We ran rev-vdW-DF2 on the surface reaction BH2OH_ads → BH2_ads + OH_ads over W(110) and found that its transition-state B–O bond length for the bond being broken is 2.06 Å, its ν_imag of the transition state (magnitude, slab frozen) is 315 cm⁻¹, its net adsorbate charge at the transition state from Bader analysis is -0.96 e and its ΔE_ZPE‡ for the forward reaction is -0.06 eV.

We ran rev-vdW-DF2 on the reaction BH2OC(CH3)(CHC(CH3)(O))* → acac* + BH2* on Mo(110) (acac: acetylacetonate) and found that its transition-state B–O bond length for the bond being broken is 1.97 Å, its ν_imag of the transition state (magnitude, slab frozen) is 281 cm⁻¹, its net adsorbate charge at the transition state from Bader analysis is -2.26 e and its ΔE_ZPE‡ for the forward reaction is -0.08 eV.

When the elementary step BH2OC(CH3)(CHC(CH3)(O))(ads) → acac(ads) + BH2(ads) on the Ru(10-11) surface (acac: acetylacetonate) is calculated with rev-vdW-DF2, the transition-state B–O bond length for the bond being broken is 2.18 Å, the ν_imag of the transition state (magnitude, slab frozen) is 241 cm⁻¹, the net adsorbate charge at the transition state from Bader analysis is -1.10 e and the ΔE_ZPE‡ for the forward reaction is -0.04 eV.

When the ligand dissociation step on Rh(111) (BH2OC(CF3)(CHC(CF3)(O))* → hfac* + BH2*) (hfac: hexafluoroacetylacetonate) is calculated with rev-vdW-DF2 (remark: the barrier may be far too high, as the path may not begin at the reactant's lowest pose), the transition-state B–O bond length for the bond being broken is 1.93 Å, the ν_imag of the transition state (magnitude, slab frozen) is 284 cm⁻¹, the net adsorbate charge at the transition state from Bader analysis is -0.91 e and the ΔE_ZPE‡ for the forward reaction is -0.01 eV.

We ran rev-vdW-DF2 on the ligand dissociation step on Ir(211) (BHOC(CF3)(CHC(CF3)(O))* → hfac* + BH*) (hfac: hexafluoroacetylacetonate) and found that its transition-state B–O bond length for the bond being broken is 1.92 Å, its ν_imag of the transition state (magnitude, slab frozen) is 300 cm⁻¹, its net adsorbate charge at the transition state from Bader analysis is -0.40 e and its ΔE_ZPE‡ for the forward reaction is -0.06 eV.

When the elementary step BO* → B* + O* on the Ru/Si-terminated (110) surface of RuSi in the CsCl structure is calculated with rev-vdW-DF2 (remark: the surface itself rearranges), the transition-state B–O bond length for the bond being broken is 2.01 Å, the ν_imag of the transition state (magnitude, slab frozen) is 302 cm⁻¹, the net adsorbate charge at the transition state from Bader analysis is -1.83 e and the ΔE_ZPE‡ for the forward reaction is -0.03 eV.

When BO* → B* + O* on Co/Si-terminated CoSi(100) is calculated with rev-vdW-DF2, the transition-state B–O bond length for the bond being broken is 2.28 Å, the ν_imag of the transition state (magnitude, slab frozen) is 189 cm⁻¹, the net adsorbate charge at the transition state from Bader analysis is -1.41 e and the ΔE_ZPE‡ for the forward reaction is -0.05 eV.

When the surface reaction BO(ads) → B(ads) + O(ads) on Si-terminated NbSi2(10-12) is calculated with rev-vdW-DF2, the transition-state B–O bond length for the bond being broken is 2.16 Å, the ν_imag of the transition state (magnitude, slab frozen) is 187 cm⁻¹, the net adsorbate charge at the transition state from Bader analysis is -2.77 e and the ΔE_ZPE‡ for the forward reaction is -0.02 eV.